[PBEsol] GaAuTi (space group F-43m) (remark: doubtful): static dielectric constant κ = 28.0
[r2SCAN] Sn2CdPbTe4 (space group P2/m), -2.4% uniaxial deformation along [001], cell otherwise fixed: mean nearest-neighbor separation = 3.093 Å, smallest first-neighbour distance of tellurium = 3.046 Å, first-shell Te bond distance (max.) = 3.205 Å